* Ni3Mo2O8(TeO3) (C2/m): r²SCAN+U Ni 3d orbital occupancy per atom 8.2, centroid of the occupied Ni 3d PDOS (E_VBM = 0) -2.49 eV, Mo 4d orbital occupancy per atom 3.3, centroid of the occupied Mo 4d PDOS (E_VBM = 0) -4.54 eV, Te 5s orbital occupancy per atom 1.3, centroid of the occupied Te 5s PDOS (E_VBM = 0) -8.17 eV
* Ba2AlSbTe5 (Cmc2_1): r²SCAN+rVV10 Te 5s orbital occupancy per atom 1.8, centroid of the occupied Te 5s PDOS (E_VBM = 0) -10.52 eV, Te 5p orbital occupancy per atom 4.8, centroid of the occupied Te 5p PDOS (E_VBM = 0) -1.93 eV
* Ti-Mo-In compound Ti5Mo4In (P4/mmm): r2SCAN meta-GGA In 5p orbital occupancy per atom 2.5, centroid of the occupied In 5p PDOS (E_F = 0) -2.74 eV
* YCoPdSi2 (I-4m2): r2SCAN meta-GGA Y 4d orbital occupancy per atom 2.2, centroid of the occupied Y 4d PDOS (E_F = 0) -2.73 eV, Co 3d orbital occupancy per atom 7.9, centroid of the occupied Co 3d PDOS (E_F = 0) -2.20 eV, Pd 4d orbital occupancy per atom 9.2, centroid of the occupied Pd 4d PDOS (E_F = 0) -4.44 eV